IrMo<sub>5</sub>Ta<sub>6</sub> (Immm)
functional: r2SCAN
states at the Fermi level per eV per atom of its element (Ta 5d): 0.28
states at the Fermi level per eV per atom of its element (Mo 4d): 0.58
states at the Fermi level per eV per atom of its element (Ir 5d): 0.32

Sr3Co2Sn7 (Cmmm)
functional: r2SCAN
states at the Fermi level per eV per atom of its element (Sr 4d): 0.29
states at the Fermi level per eV per atom of its element (Co 3d): 1.04
states at the Fermi level per eV per atom of its element (Sn 5s): 0.072
states at the Fermi level per eV per atom of its element (Sn 5p): 0.39

Zn<sub>4</sub>LaCa (Immm)
functional: r2SCAN
states at the Fermi level per eV per atom of its element (Ca 3d): 0.67
states at the Fermi level per eV per atom of its element (La 5d): 1.46
states at the Fermi level per eV per atom of its element (La 4f): 0.15
states at the Fermi level per eV per atom of its element (Zn 3d): 0.008

LaPt3B (Imma)
functional: r2SCAN
states at the Fermi level per eV per atom of its element (La 5d): 0.69
states at the Fermi level per eV per atom of its element (La 4f): 0.070
states at the Fermi level per eV per atom of its element (Pt 5d): 0.31
states at the Fermi level per eV per atom of its element (B 2p): 0.56

Fe<sub>2</sub>HfP<sub>2</sub> (P-3m1)
functional: r2SCAN
states at the Fermi level per eV per atom of its element (Hf 5d): 0.38
states at the Fermi level per eV per atom of its element (Fe 3d): 0.97
states at the Fermi level per eV per atom of its element (P 3p): 0.12

SnZnHf4N2 (#187)
functional: r2SCAN
states at the Fermi level per eV per atom of its element (Hf 5d): 0.42
states at the Fermi level per eV per atom of its element (Zn 3d): 0.015
states at the Fermi level per eV per atom of its element (Sn 5s): 0.029
states at the Fermi level per eV per atom of its element (Sn 5p): 0.22
states at the Fermi level per eV per atom of its element (N 2p): 0.057

Mo<sub>5</sub>Ge<sub>3</sub>C (P6<sub>3</sub>/mcm)
functional: r2SCAN
states at the Fermi level per eV per atom of its element (Mo 4d): 1.07
states at the Fermi level per eV per atom of its element (Ge 4s): 0.019
states at the Fermi level per eV per atom of its element (Ge 4p): 0.067
states at the Fermi level per eV per atom of its element (C 2p): 0.047

Sn<sub>4</sub>Rh<sub>4</sub>La<sub>3</sub> (Immm)
functional: r2SCAN
states at the Fermi level per eV per atom of its element (La 5d): 0.50
states at the Fermi level per eV per atom of its element (La 4f): 0.060
states at the Fermi level per eV per atom of its element (Rh 4d): 0.28
states at the Fermi level per eV per atom of its element (Sn 5s): 0.030
states at the Fermi level per eV per atom of its element (Sn 5p): 0.30

CaRh4Bi12 (Im-3)
functional: r2SCAN+rVV10
states at the Fermi level per eV per atom of its element (Ca 3d): 0.16
states at the Fermi level per eV per atom of its element (Rh 4d): 0.55
states at the Fermi level per eV per atom of its element (Bi 6s): 0.063
states at the Fermi level per eV per atom of its element (Bi 6p): 0.27

ScZrIrZn (F-43m)
functional: r2SCAN
states at the Fermi level per eV per atom of its element (Sc 3d): 0.34
states at the Fermi level per eV per atom of its element (Zr 4d): 0.71
states at the Fermi level per eV per atom of its element (Ir 5d): 0.17
states at the Fermi level per eV per atom of its element (Zn 3d): 0.010

Rh<sub>2</sub>Ta<sub>4</sub>N (Fd-3m)
functional: r2SCAN
states at the Fermi level per eV per atom of its element (Ta 5d): 0.71
states at the Fermi level per eV per atom of its element (Rh 4d): 0.58
states at the Fermi level per eV per atom of its element (N 2p): 0.054

Ta<sub>2</sub>ZrTe<sub>6</sub> (C2/m)
functional: r2SCAN+rVV10
states at the Fermi level per eV per atom of its element (Zr 4d): 0.68
states at the Fermi level per eV per atom of its element (Ta 5d): 1.52
states at the Fermi level per eV per atom of its element (Te 5s): 0.011
states at the Fermi level per eV per atom of its element (Te 5p): 0.25

ZnSrSi<sub>2</sub> (Cmcm)
functional: r2SCAN
states at the Fermi level per eV per atom of its element (Sr 4d): 0.25
states at the Fermi level per eV per atom of its element (Zn 3d): 0.012
states at the Fermi level per eV per atom of its element (Si 3p): 0.28

D022 Ni<sub>3</sub>Cr
functional: r2SCAN
states at the Fermi level per eV per atom of its element (Cr 3d): 0.95
states at the Fermi level per eV per atom of its element (Ni 3d): 0.90

Ag<sub>2</sub>Ca<sub>6</sub>S (P2<sub>1</sub>/c)
functional: r2SCAN
states at the Fermi level per eV per atom of its element (Ca 3d): 0.60
states at the Fermi level per eV per atom of its element (Ag 4d): 0.024
states at the Fermi level per eV per atom of its element (S 3p): 0.065

Co<sub>3</sub>U<sub>3</sub>Sb<sub>4</sub> (I-43d)
functional: r2SCAN
states at the Fermi level per eV per atom of its element (U 6d): 0.10
states at the Fermi level per eV per atom of its element (U 5f): 0.75
states at the Fermi level per eV per atom of its element (Co 3d): 0.26
states at the Fermi level per eV per atom of its element (Sb 5s): 0.003
states at the Fermi level per eV per atom of its element (Sb 5p): 0.051